According to MACE-MPA-0 (machine-learned potential), substitutional As on the Bi site in hexagonal BiAgYb (No. 186) (1 in 12) has a substitution energy E_sub of -0.4 eV.
According to DFT (PBEsol), substitutional In on the Si site in tetragonal NiPtSi (No. 129) (1 in 8) has a substitution energy E_sub of 1.8 eV.
At the r2SCAN+SOC level, In substituting for Al (next to 6 Al, 2 Ir and 5 Pd) in IrPd3Al4 (R3) (1 in 16) (remark: doubtful: it includes the strain energy of another functional's geometry) shows a substitution energy E_sub of 1.3 eV.
At the DFT (PBEsol) level, substitutional Ag on the Au site in tetragonal AuZr (No. 123) (1 in 16) shows a substitution energy E_sub of 0.9 eV.
According to hybrid DFT (HSE06), Co substituting for Cu in Cu2ZnGeTe4 (I-42m) (1 in 8) (remark: doubtful: it includes the strain energy of another functional's geometry) has a substitution energy E_sub of 0.2 eV.
At the vdW-DF-cx level, substitutional Ag on the In site in hexagonal InNi3 (1 in 6) (remark: doubtful: it includes the strain energy of another functional's geometry) shows a substitution energy E_sub of 1.3 eV.
According to r2SCAN+SOC, substitutional Sn on the Ga site in cubic Bi4GaIn3 (No. 215) (1 in 4) (remark: doubtful: it includes the strain energy of another functional's geometry) has a substitution energy E_sub of 0.0 eV.
At the r2SCAN+rVV10 level, substitutional S on the O site (site 3 of 3) in double perovskite PtZnLa2O6 (1 in 24) shows a substitution energy E_sub of 3.1 eV.
According to DFT (r2SCAN), Pd substituting for Rh in BaRhPt2Ga4 (R-3m) (1 in 4) has a substitution energy E_sub of 0.1 eV.
According to DFT (PBEsol), substitutional Pb on the In site (site 4 of 4) in trigonal InAgAu (No. 156) (1 in 16) (remark: doubtful) has a substitution energy E_sub of 0.6 eV.
At the MACE-MPA-0 (machine-learned potential) level, Cl substituting for O in Ca6Mg2O (Fm-3m) (1 in 4) shows a substitution energy E_sub of 3.1 eV.
According to DFT (LDA), B substituting for C in LaCO (C2/m) (1 in 8) (remark: doubtful: it includes the strain energy of another functional's geometry) has a substitution energy E_sub of 2.3 eV.
According to hybrid DFT (HSE06), substitutional P on the Ge site (site 7 of 9) in triclinic Sn4Ge9Si3 (No. 1) (1 in 18) (remark: doubtful) has a substitution energy E_sub of 0.4 eV.
According to HSE06+D3(BJ), substitutional Cl on the Te site (site 5 of 5) in monoclinic La2Te5 (No. 11) (1 in 20) has a substitution energy E_sub of 0.0 eV.
According to SevenNet-0 (machine-learned potential), Ge substituting for Sn in Ba3ScSn2O9 (P-3m1) (1 in 6) has a substitution energy E_sub of 0.3 eV.
According to DFT (LDA), substitutional Co on the Cu site in stannite-type SnCdCu2Se4 (1 in 8) (remark: doubtful: it includes the strain energy of another functional's geometry) has a substitution energy E_sub of 1.7 eV.
According to BEEF-vdW, substitutional Pb on the Si site in C54-TiSi2 (1 in 24) (remark: doubtful: it includes the strain energy of another functional's geometry) has a substitution energy E_sub of 2.8 eV.
According to hybrid DFT (HSE06), substitutional Ba on the K site in hexagonal CdKCO3F (No. 188) (1 in 6) (remark: doubtful: it includes the strain energy of another functional's geometry) has a substitution energy E_sub of -0.6 eV.
At the rVV10 level, substitutional Cl on the Se site (next to 3 Ti) in trigonal Sn2TiS2Se4 (No. 164) (1 in 16) (remark: doubtful) shows a substitution energy E_sub of -1.2 eV.
At the PET-MAD-S 1.6 (machine-learned potential) level, substitutional Pt on the Au site (14-fold site) in tetragonal Au6CaSi2 (No. 123) (1 in 24) shows a substitution energy E_sub of -0.3 eV.
According to DFT (PBEsol), Ca substituting for Sr in Sr2IrAuC (P4/mmm) (1 in 12) has a substitution energy E_sub of -0.1 eV.
According to DFT (PBEsol), substitutional Br on the S site (site 2 of 2) in orthorhombic Cd2MgS3 (No. 71) (1 in 15) has a substitution energy E_sub of 0.1 eV.
At the r2SCAN+SOC level, substitutional vanadium on the Ta site in orthorhombic TaTi2Si6 (No. 21) (1 in 4) (remark: doubtful: it includes the strain energy of another functional's geometry) shows a substitution energy E_sub of 0.2 eV.
At the r2SCAN+D3(BJ) level, Bi substituting for Se (site 1 of 2) in MgGaAlSe2Te2 (P1) (1 in 10) (remark: doubtful: it includes the strain energy of another functional's geometry) shows a substitution energy E_sub of 2.6 eV.